First-principles data

Compound  Symmetry  System  Theory  Remark  Result
association complex formed by WH(O)F3 and BH3 in the gas phase before they exchange ligands to yield WH2(O)F2 and BH2F  -  spin-zero state  ωB97M-V//ωB97X-D3(BJ)  not checked against measurements  298 K enthalpy referenced to the isolated reactants -88.9 kJ mol⁻¹
fourth intermediate in the aqueous cleavage of the Ti-N bond of Ti(NH2)3-NHTi(NH2)3 (a cluster model of a nitrogen-rich nitride of Ti) by HO2⁻ (keeping its O-O bond)  -  3 further explicit waters, etchant at 1 mol/L, a path on which the metal first binds the new group; at this point: with the bond whole and a new group other than water on the metal  ωB97M-V/SMD//B3LYP-D4  -  Wiberg index of the scissile Ti–N bond to the leaving group 0.43; charge of the central Ti in Knizia's intrinsic atomic orbital scheme 1.27 e; q_IAO(leaving N) -0.93 e
pristine Ru(0001)  -  C atom (bonded to H and 2 C, and to 2 Ru of the surface) of intact adsorbed ZrCp(NMe2)3, θ = 0.99 nm⁻²  RPBE ΔSCF on r2SCAN+rVV10 geometries  its lab check passed, but had no case like this; partly dissociated, with a bond stretched by over 18%  C 1s BE (vs. EF, one-point calibration to experiment) 284.37 eV
Q³ α-cristobalite SiO2(101) surface (4.9 SiOH nm⁻²)  -  band of the antisymmetric C-H stretch of CH3 bonded to C (4 modes per cell) at the reacting site after the step O-H* + Ru(EtCp)(dmpd) → O-Ru(dmpd)* + EtCpH (dmpd = 2,4-dimethylpentadienyl), lateral cell size 1.6 nm²  DFT (PBEsol)  not checked against measurements; the product may have lower forms  absolute IR intensity A per cell (E-field perpendicular to the surface) 7.2 km/mol
the reaction C2H5* → C2H4* + H* on Si-terminated Mo5Si3(110)  -  -  r2SCAN+rVV10//rev-vdW-DF2  not checked against measurements  ΔE of reaction with adsorbates at infinite separation -0.42 eV
amorphous Ga2O3  -  O atom (bonded to 3 Ga; 3.85 Å from the defect) (the higher in coupling of 2 such) at an O vacancy (charge +2; the missing O was bonded to 3 Ga; nearest metals Ga at 1.7 Å, Ga at 2.1 Å, Ga at 2.8 Å, Ga at 3.1 Å and Ga at 3.6 Å)  HSE06 on r2SCAN geometries  such values missed their lab check; a learned potential made the glass; includes a lasting rearrangement of the glass  oxygen-17 quadrupolar coupling C_Q 5.52 MHz
amorphous ternary oxide containing indium and zinc in a mole ratio of 5 to 1  -  In atom (with a share of the trapped electrons; neighbours O at 2.13, 2.19 and 2.36 Å; nearest metal Zn at 2.66 Å; 3.1 Å from the defect) at interstitial H (charge -1; as a hydroxyl; nearest metals Zn at 2.3 Å, Zn at 2.6 Å, In at 2.7 Å, In at 2.7 Å and In at 3.0 Å)  HSE06 ΔSCF on r2SCAN geometries  not checked against measurements; a learned potential made the glass; it may ionize in a larger cell; metals trap two of the electrons, and in HSE06 such forms are almost never as stable as charge +1; includes a lasting rearrangement of the glass; without the cell's charged background, about 0.2 eV higher per unit of positive charge  ΔBE(In 3d) relative to the In mean in the defect-free film -0.30 eV
H_i near the interfaces of the HfO2/SiO2/Si(110) stack  -  0.6 Å into the Si from interface 1, the upper (110) face of Si against SiO2, bonded to 1 Si at charge +1, bonded to 1 Si at charge -1, Fermi level at the VBM of Si, against H2 molecules  HSE06 hybrid DFT  one site in one model; not checked against measurements  defect formation energy in charge state +1 0.24 eV; defect formation energy in charge state 0 1.53 eV
PtSi  No. 62  O substituting for Si in an off-center position  RPBE + defect scattering theory  not checked against measurements; the crystal distorts easily, so it may depend on the cell; may depend on the cell's size; only metastable, as the same atoms are lower as a pair  direction-averaged residual resistivity per atomic percent in the dilute limit 51.1 μΩ cm per at.%
monoclinic HfO2  -  lutetium-for-hafnium substitution, charge +1, spin 1, about C1 symmetry, nucleus: O with 2 Hf at 2.10 to 2.27 Å and 1 Lu at 2.25 Å, 2.82 Å from the atom with the most spin  DD-PBE0 on HSE06 geometries  a lower, rearranged state exists  isotropic ¹⁷O HFCC -23.2 MHz; axial component of the ¹⁷O hyperfine tensor, (A∥ − A_iso)/2 -56.3 MHz; ¹⁷O CQ -13.3 MHz; N↑ − N↓ in the atom's Voronoi cell 0.779 electrons
gaseous Zr(SiMe3)Cl3  -  name: trichloro(trimethylsilyl)zirconium  binary-encounter-Bethe (BEB) theory on G0W0 levels//ωB97X-D3(BJ)  not checked against measurements  σ_ion (total, electron impact, 10 eV) 0.284 Å²; σ_ion (total, electron impact, 12 eV) 0.921 Å²; σ_ion (total, electron impact, 15 eV) 4.40 Å²; σ_ion (total, electron impact, 20 eV) 11.5 Å²; σ_ion (total, electron impact, 30 eV) 20.5 Å²; σ_ion (total, electron impact, 50 eV) 27.2 Å²
pristine Mo(110)  -  O atom (bonded to C, and to 2 Mo of the surface) of intact adsorbed COS, θ = 0.89 nm⁻²  r2SCAN ΔSCF on r2SCAN+rVV10 geometries  not checked against measurements; partly dissociated, with a bond stretched by over 18%; at best metastable, as a reacted form is lower  O 1s BE shift (after adding the work function of the surface without adsorbates, reference: O attached to C in COS vapor) -4.60 eV; O 1s BE shift, initial-state part (adsorbate-free surface WF added, reference: O bonded to C in gas-phase COS) -0.59 eV; electronic relaxation part of the work-function-corrected oxygen 1s XPS shift vs. O attached to C in COS vapour (Φ of the adsorbate-free surface added) -4.01 eV
the gas-phase protolysis Al(CH3O)2F + CH3OH → Al(CH3O)3 + HF  -  -  collision-limit rate theory on r2SCAN-D4//ωB97X-D3(BJ)  the same calculation in ωB97M-V missed its lab check on rates; no saddle was found, and the real rate may be far lower  upper bound on log10(k∞/cm³ molecule⁻¹ s⁻¹) at 100 °C -17.7; upper bound on log10(k∞/cm³ molecule⁻¹ s⁻¹) at 200 °C -16.2; upper bound on log10(k∞/cm³ molecule⁻¹ s⁻¹) at 300 °C -15.3; upper bound on log10(k∞/cm³ molecule⁻¹ s⁻¹) at 400 °C -14.6
ordered AlSb0.75As0.25  No. 215  tin-for-arsenic substitution, chemically ordered alloy  HSE06 hybrid DFT  -  d_min(Sn–Al), q = 0 2.64 Å; magnitude of the Sn displacement from its lattice site for defect charge 0 0.08 Å
a Ga vacancy near the interface of Al2SiO5 on GaN(0001)  -  6.1 Å into the GaN from interface 1, the Ga face, (0001), of GaN against Al2SiO5, at a site bonded to 4 N  r2SCAN meta-GGA  one site in one model; the same calculation in HSE06 missed its lab check  effective U for charge state -1 0.41 eV; effective U for charge state -2 0.41 eV
ZB GaAs  -  tungsten interstitial defect, charge +3, spin 3/2, about Td symmetry, nucleus: As with 4 Ga at 2.45 to 2.47 Å, 6.33 Å from the atom with the most spin, mean of 24 alike  r2SCAN on HSE06 geometries  the isotropic part lacks core polarization; in a test radical the isotropic part was over 25% off the all-electron value  ⁷⁵As isotropic hyperfine coupling constant a_iso 0.71 MHz; b(⁷⁵As) (anisotropic hf term, A∥ = a + 2b) 0.43 MHz
Ta diffusion along the coincidence interface of Rh(111) with Si-terminated 3C-SiC(111)  -  4:3 surface unit cells, twist angle 30°, in-plane strain in SiC of 0.7% and 0.7%  r2SCAN meta-GGA  this method missed its lab check; an idealized interface  energy of substitutional Ta relative to the lowest-energy Ta configuration there 0.00 eV; relative stability of the Ta_Rh–V_Rh pair (energy above the most stable Ta state there) 1.19 eV
near-interface O vacancy in Al2O3/Si(001)  -  1.0 Å deep in amorphous Al2O3, measured from interface 2, the lower (001) face of Si, at a site with 2 Al and 1 Si nearest neighbours  HSE06 hybrid DFT  one site in one model  net spin moment, q = +1 1 μB; shortest Si–Al separation across the vacancy, charge state +1 2.98 Å; peak single-atom spin from Hirshfeld population analysis, on Si, in the +1 charge state 0.51 μB
fluorite CaF2  -  complex formed by a sodium-for-calcium substitution and an yttrium-for-calcium substitution, ground-state configuration in each charge state  r2SCAN meta-GGA  not checked against measurements  minimum principal component of the elastic dipole tensor for q = 0 (positive = expansive) 0.2 eV; intermediate principal elastic dipole component, charge 0 (sign convention: positive = expansive) 0.2 eV; largest principal value of the elastic dipole tensor in charge state 0 (positive for lattice expansion) 0.4 eV
W-site Y in amorphous W64B20N16  -  averaged over sites  RPBE on r2SCAN geometries  not checked against measurements; a learned potential made the glass; only 2 sites gave a value; sites were chosen for an easy hop of the host's atom  solute–vacancy binding energy for an adjacent W vacancy (positive = attraction) 0.93 eV
GaN(0001), with three Cl for every four top Ga atoms  -  band of the Ga-Cl stretch of Cl bonded to Ga (3 modes per cell), lateral cell size 1.0 nm²  r2SCAN+rVV10  the slab has an unscreened polarization field; less sure, as it couples to atoms that were held  intensity-weighted average harmonic wavenumber 406 cm^-1
NbSi2  No. 180  silver-for-silicon substitution  optB86b-vdW on r2SCAN geometries  not checked against measurements  Ag impurity formation energy, referenced to bulk Ag and bulk Si 2.05 eV
elementary step SiCl4* → SiCl3* + Cl* on Mo3Si(110) (Si termination) with N(CH3)2 pre-adsorbed at 3.7 per nm²  -  simulation cell of 1.35 nm² in the surface plane  r2SCAN+rVV10//rev-vdW-DF2  the same calculation in rev-vdW-DF2 missed its lab check on clean surfaces' barriers; the search may have missed a lower arrangement of the layer; DFT didn't follow the whole path  activation barrier relative to the adsorbed reactant 1.16 eV; transition-state energy relative to the gas-phase reactant 0.83 eV
complex of one oxygen vacancy and added NH near the boundary between an amorphous SiO2 film and the underlying amorphous InGaZnO4 (atomistic model 2)  -  5.7 Å into the a-SiO2 from interface 2  r2SCAN meta-GGA  one site in one model; a lower state of another sort isn't counted; not checked against measurements  E_bind(NH) (relative to the isolated radical, Fermi energy at the VBM of amorphous InGaZnO4, positive if exothermic) 3.65 eV; binding energy relative to an isolated NH radical (positive if bound) with the Fermi level at midgap of amorphous InGaZnO4 5.16 eV; energy needed to detach the bound NH as a free radical when the Fermi level lies at the conduction band minimum (CBM) of amorphous InGaZnO4 6.67 eV
CH2CH2OH(ad) on a Rh(111) slab preloaded with 1.9 acac ligands per nm²  -  1.57 nm² cell, acac: acetylacetonate  rev-vdW-DF2  -  shortest C–Rh bond length between adsorbate and surface 2.09 Å; shortest O–Rh bond length between adsorbate and surface 2.19 Å; longest C-H bond length in the adsorbate 1.11 Å; internal C-C bond length of the adsorbate 1.51 Å; internal C-O bond length of the adsorbate 1.45 Å; internal O-H bond length of the adsorbate 1.01 Å
acid hydrolysis of the Si-O bond of Si(CF3)(OH)2-OSiH3 by H3O⁺ in water (cluster model of a low-k film or silane monolayer)  -  associative pathway, 3 additional explicit waters, etchant concentration 1 mol/L  LC-ωPBE-D3(BJ)/SMD//B3LYP-D4  this method missed its lab check; probably too high, as the hydronium must stay beside the bond  Gibbs energy change ΔG for forming the prereaction complex from the separated reactants at 25 °C 36.7 kJ mol⁻¹; G_rel of the 1st TS (forming Si–O bond, 25 °C, zero at separated reactants) 61.2 kJ mol⁻¹; Gibbs free energy at 25 °C of adduct intermediate Int1 referenced to the infinitely separated reactants 55.3 kJ mol⁻¹; Gibbs energy ΔG of transition state 2 (transfer of hydrogen) relative to the infinitely separated reactants at 25 °C 75.7 kJ mol⁻¹; ΔG of the second intermediate vs. separated reactants (adduct, 25 °C) 78.8 kJ mol⁻¹; ΔG(TS3, Si–O cleavage + H transfer) vs. separated reactants at 25 °C 87.1 kJ mol⁻¹
hafnon (HfSiO4)  -  nitrogen-for-oxygen substitution, overall spin moment 1 μB when the defect charge is 0, 0 μB when it is -1  r2SCAN meta-GGA  -  mass-weighted displacement ΔQ between charge states 0 and -1 2.54 amu^½ Å; max. atomic displacement, 0/-1 0.13 Å
amorphous mixed oxide of indium, gallium and zinc in the atomic proportions 3:2:1  -  In atom (bonded to 6 O; 2.60 Å from the defect) at interstitial H (charge -1; as a hydroxyl; nearest metals In at 2.6 Å, Zn at 2.6 Å, In at 2.7 Å, Ga at 2.8 Å and Ga at 3.0 Å)  LAK on r2SCAN geometries  such values missed their lab check, which had only other elements; a learned potential made the glass; it may ionize in a larger cell; metals trap two of the electrons, and in HSE06 such forms are almost never as stable as charge +1  quadrupole coupling constant C_Q of ¹¹⁵In 195 MHz
ordered Hf0.5Zr0.5O2  No. 65  silver interstitial defect  r2SCAN with HSE06 band edges  a lower state may be missing; less sure for a partly filled d or f shell; the carriers may be the host's own; the host's gap may be too narrow  (3+/2+) triple donor level above the valence band 1.15 eV; (3+/2+) triple donor level below the conduction band 4.15 eV; (2+/+) double donor level above the valence band 1.63 eV; (2+/+) double donor level below the conduction band 3.67 eV; (+/-) transition level above the valence band 4.46 eV; (+/-) transition level below the conduction band 0.84 eV
homogeneous gas-phase protolytic reaction between AlH(CH3)(OH) and H2O producing AlH(OH)2 and CH4  -  -  transition-state theory with Eckart tunneling on ωB97M-V//ωB97X-D3(BJ)  this method missed its lab check on rates; overstated, as the saddle lies below the reactants  log₁₀ reaction probability per collision (100 °C, high-pressure limit) -3.9; log₁₀ reaction probability per collision (200 °C, high-pressure limit) -4.0; log₁₀ reaction probability per collision (300 °C, high-pressure limit) -4.0; log₁₀ reaction probability per collision (400 °C, high-pressure limit) -4.0
wurtzite AlN  No. 186  manganese-for-aluminum substitution, charge +2, spin 1, about C3v symmetry, nucleus: Mn with 4 N at 1.80 to 1.81 Å, part of the defect and with the most spin  DD-PBE0 on HSE06 geometries  transition-metal guests' couplings missed their lab check; the orbital term is left out, and may be large  isotropic ⁵⁵Mn HFC a_iso -76.1 MHz; ⁵⁵Mn anisotropic hyperfine coupling b (A∥ = a + 2b) 9.39 MHz
GaP  No. 216  nickel interstitial at the Ga-core 90-degree Shockley partial, Burgers vector 1/6⟨112⟩, line along ⟨110⟩, glide plane (111), core structure: glide set, with the double-period reconstruction, one defect per 15.4 Å of line  r2SCAN meta-GGA  this method missed its lab check in Si  Eb to the dislocation (q = 0, Eb > 0 attractive) 0.58 eV